Ti₄MoFe₃ (space group P4/mmm) was studied in DFT (r2SCAN), where its interband ε2 (0.5 eV) equals 32, its interband ε2 (0.75 eV) equals 32, its interband ε2 (1 eV) equals 36, its interband ε2 (1.25 eV) equals 30, its interband ε2 (1.5 eV) equals 29 and its interband ε2 (2 eV) equals 38.
Ta2NbB6 (space group P6/mmm) was studied in DFT (r2SCAN), where its interband ε2 (0.5 eV) equals 57, its interband ε2 (0.75 eV) equals 30, its interband ε2 (1 eV) equals 23, its interband ε2 (1.25 eV) equals 18, its interband ε2 (1.5 eV) equals 17 and its interband ε2 (2 eV) equals 17.
Within DFT (r2SCAN), Y₃Mg₂Pd₄ (space group C2/m) is found to have an interband ε2 (0.5 eV) of 93, an interband ε2 (0.75 eV) of 53, an interband ε2 (1 eV) of 35, an interband ε2 (1.25 eV) of 25, an interband ε2 (1.5 eV) of 17 and an interband ε2 (2 eV) of 11.
Sr₂RhSi₃ (space group Fmmm) was studied in DFT (r2SCAN), where its interband ε2 (3 eV) equals 10 and its interband ε2 (5 eV) equals 4.8.
ordered In₂Se₂.₅S₀.₅ (space group C2/m) was studied in r2SCAN+rVV10, where its interband ε2 (3 eV) equals 9.1 and its interband ε2 (5 eV) equals 9.6.
Mg₃Pd₇As₄ (space group C2/m) was studied in DFT (r2SCAN), where its interband ε2 (0.5 eV) equals 57, its interband ε2 (0.75 eV) equals 36, its interband ε2 (1 eV) equals 29, its interband ε2 (1.25 eV) equals 24, its interband ε2 (1.5 eV) equals 21 and its interband ε2 (2 eV) equals 17.
Ga₂GeTe₄ (space group I4̄2m) was studied in r2SCAN+rVV10, where its interband ε2 (0.5 eV) equals 0.00, its interband ε2 (0.75 eV) equals 0.04, its interband ε2 (1 eV) equals 8.7, its interband ε2 (1.25 eV) equals 6.8, its interband ε2 (1.5 eV) equals 4.3 and its interband ε2 (2 eV) equals 7.1.
Within DFT (r2SCAN), RhPt (space group I4₁/amd) is found to have an interband ε2 (3 eV) of 12 and an interband ε2 (5 eV) of 4.0.
Within r2SCAN+rVV10, Y₄BiSe₂ (space group Cmcm) is found to have an interband ε2 (0.5 eV) of 62, an interband ε2 (0.75 eV) of 41, an interband ε2 (1 eV) of 25, an interband ε2 (1.25 eV) of 17, an interband ε2 (1.5 eV) of 14 and an interband ε2 (2 eV) of 11.
Ni₂CuAuZn₄ (space group R3̄m) was studied in DFT (r2SCAN), where its interband ε2 (0.5 eV) equals 95, its interband ε2 (0.75 eV) equals 27, its interband ε2 (1 eV) equals 11, its interband ε2 (1.25 eV) equals 8.8, its interband ε2 (1.5 eV) equals 9.4 and its interband ε2 (2 eV) equals 7.3.
Within DFT (r2SCAN), LaMg3Ag2 (space group P6/mmm) is found to have an interband ε2 (3 eV) of 4.6 and an interband ε2 (5 eV) of 4.3.
Within DFT (r2SCAN), HfZrZn₂Ga₂ (space group P3̄m1) is found to have an interband ε2 (0.5 eV) of 15, an interband ε2 (0.75 eV) of 18, an interband ε2 (1 eV) of 23, an interband ε2 (1.25 eV) of 24, an interband ε2 (1.5 eV) of 24 and an interband ε2 (2 eV) of 20.
TcBe₈Al₃ (space group P3m1) was studied in DFT (r2SCAN), where its interband ε2 (3 eV) equals 16 and its interband ε2 (5 eV) equals 13.
La2NiPd (space group Amm2) was studied in DFT (r2SCAN), where its interband ε2 (0.5 eV) equals 35, its interband ε2 (0.75 eV) equals 25, its interband ε2 (1 eV) equals 17, its interband ε2 (1.25 eV) equals 20, its interband ε2 (1.5 eV) equals 24 and its interband ε2 (2 eV) equals 18.
Nb₁₂RhAu₃ (space group Pmmm) was studied in DFT (r2SCAN), where its interband ε2 (0.5 eV) equals 133, its interband ε2 (0.75 eV) equals 92, its interband ε2 (1 eV) equals 66, its interband ε2 (1.25 eV) equals 50, its interband ε2 (1.5 eV) equals 44 and its interband ε2 (2 eV) equals 33.
CsRb₂Te₂ (space group Cmcm) was studied in r2SCAN+rVV10, where its interband ε2 (3 eV) equals 3.7 and its interband ε2 (5 eV) equals 4.7.
Within DFT (r2SCAN), Cu₂CoSe₄ (space group C2/m) is found to have an interband ε2 (3 eV) of 7.3 and an interband ε2 (5 eV) of 4.9.
Within DFT (r2SCAN), A15 V₃Ir is found to have an interband ε2 (3 eV) of 19 and an interband ε2 (5 eV) of 10.
Ca₂Zn₂Sn (space group Cmmm) was studied in DFT (r2SCAN), where its interband ε2 (3 eV) equals 9.8 and its interband ε2 (5 eV) equals 4.8.
Ca₂CuSi₂ (space group C2/m) was studied in DFT (r2SCAN), where its interband ε2 (0.5 eV) equals 13, its interband ε2 (0.75 eV) equals 8.6, its interband ε2 (1 eV) equals 7.4, its interband ε2 (1.25 eV) equals 10, its interband ε2 (1.5 eV) equals 13 and its interband ε2 (2 eV) equals 13.
SrAuZn₂In (space group Imm2) was studied in DFT (r2SCAN), where its interband ε2 (3 eV) equals 7.1 and its interband ε2 (5 eV) equals 4.7.
Within DFT (r2SCAN), Ni₉Ga₂Al (space group P4/mmm) is found to have an interband ε2 (0.5 eV) of 29, an interband ε2 (0.75 eV) of 53, an interband ε2 (1 eV) of 68, an interband ε2 (1.25 eV) of 53, an interband ε2 (1.5 eV) of 42 and an interband ε2 (2 eV) of 23.
Rh₃SnBi₂ (space group Cmcm) was studied in DFT (r2SCAN), where its interband ε2 (3 eV) equals 11 and its interband ε2 (5 eV) equals 9.0.
Au₅Ga (space group Cmmm) was studied in DFT (r2SCAN), where its interband ε2 (0.5 eV) equals 81, its interband ε2 (0.75 eV) equals 56, its interband ε2 (1 eV) equals 42, its interband ε2 (1.25 eV) equals 27, its interband ε2 (1.5 eV) equals 15 and its interband ε2 (2 eV) equals 9.4.